| crystal | symmetry | system | functional | remark | result |
|---|---|---|---|---|---|
| osbornite (titanium nitride) | - | carbon on the nitrogen site, sublattice concentration 1/16 | DFT (PBEsol) | - | density of states N(E) averaged over approximately E<sub>F</sub> ± 0.4 eV 0.388 states/eV per atom |
| SnCdTe<sub>2</sub>(11-20) surface | R-3m | t<sub>film</sub> = 6.5 Å | DFT-LDA | - | surface energy γ 0.52 J m-2 |
| In<sub>3</sub>PSb<sub>2</sub> | P3m1 | neutral antimony-site vacancy (site 1 of 2), 24-atom cell, chemical potentials of the pure elements | DFT (PBEsol) | doubtful: it includes the strain energy of another functional's geometry | E<sub>form</sub> 2.31 eV |
| In<sub>3</sub>Al<sub>2</sub>P<sub>4</sub>As | Cm | mercury on the indium site (site 2 of 3), sublattice concentration 1/9 | PET-OMat-S (machine-learned potential) | - | substitution energy 1.15 eV |